Computed values

Task: estimate the MACE-MPA-0 (machine-learned potential) result for AuCd-type MoPt (ε_biax = +2.25% in the (010) plane).
Answer: volume per atom 15.7 Å^3/atom